Calculated properties

When Ag migration by the vacancy mechanism in Zr in P63/mmc (on Zr's site, paired with a vacancy of Zr) is calculated with RPBE on r2SCAN geometries (remark: not checked against measurements), the migration energy in the (001) plane is 0.73 eV, the upper bound on the migration barrier for three-dimensional diffusion is 0.83 eV, the maximum saddle-point energy of the dopant-moving jumps, with the lowest dopant–vacancy pair as zero is 0.73 eV and the solute–vacancy binding energy (positive = attractive) is 0.09 eV.
We ran detailed balance with unit sticking on RPBE//rev-vdW-DF2 on C2H4 adsorbed on the Si-terminated Mo5Si3(110) surface (remark: the same calculation in rev-vdW-DF2 missed its lab check on binding energies) and found that its log10 of the desorption rate constant in s⁻¹ at 200 °C is 7.7, its log10 of the desorption rate constant in s⁻¹ at 300 °C is 9.2 and its log10 of the desorption rate constant in s⁻¹ at 400 °C is 10.3.
We ran r2SCAN-D4//ωB97X-D3(BJ) on the gas-phase dissociative electron attachment e⁻ + Hf(GeH3)Cl3 → Hf(GeH3)Cl2 + Cl⁻ (remark: not checked against measurements) and found that its Eth (thermochemical, 0 K) is 1.88 eV.
We ran hybrid DFT (HSE06) on a vacancy of O next to a vacancy of O in cubic Y2O3 in Ia-3 (charge +1, spin 1/2, about C2 symmetry, nucleus: O with 4 Y at 2.18 to 2.35 Å, 5.45 Å from the atom with the most spin, mean of 2 alike) and found that its p contribution to the site's PAW-sphere spin magnetisation is 0.004 electrons.
We ran DFT (r2SCAN) on an O atom (bonded to 2 Ga; 3.61 Å from the defect) at interstitial H (charge -1; as H on metal; nearest metals Ga at 1.6 Å, Ga at 2.1 Å, Ga at 3.0 Å, Ga at 3.1 Å and Zn at 3.3 Å) in amorphous gallium-zinc oxide (5:1 Ga:Zn) (remark: not checked against measurements; a learned potential made the glass; usually not the lowest form at this charge; includes a lasting rearrangement of the glass; without the cell's charged background, about 0.2 eV higher per unit of positive charge; with the core hole its sign may differ) and found that its O 1s binding energy shift without final-state effects, relative to the O average in the defect-free film is -0.67 eV and its defect-induced initial-state shift in the O 1s binding energy of the same atom is -0.12 eV.
We ran r2SCAN+rVV10 on the reaction N(surface) + 3/2 Cl2(g) → 3 Cl(surface) + 1/2 N2(g) on initially clean (10-10) surface of AlN after 3.2 N per nm² have each been replaced by 3 Cl (0.93 nm² cell) (remark: not checked against measurements) and found that its mean reaction energy between zero coverage and this coverage is -6.23 eV.
We ran LAK on r2SCAN geometries on an In atom (bonded to 5 O; 3.89 Å from the defect) at an O vacancy (charge +2; the missing O was bonded to 2 In and 1 Zn; nearest metals In at 1.9 Å, In at 2.3 Å, Zn at 2.4 Å, Ga at 3.4 Å and Ga at 3.5 Å) in InGaZnO4 in the amorphous phase (remark: such values missed their lab check, which had only other elements; a learned potential made the glass; includes a lasting rearrangement of the glass) and found that its ¹¹⁵In quadrupolar coupling constant C_Q is 122 MHz.
We ran PBEsol on HSE06 geometries on a vacancy of Si in zinc-blende SiGe in F-43m (an ordered alloy, charge -3, spin 1/2, about C2v symmetry, nucleus: Si with 4 Ge at 2.41 to 2.47 Å, 2.47 Å from the atom with the most spin, mean of 2 alike) and found that its site spin magnetisation (Voronoi-cell integration) is 0.054 electrons.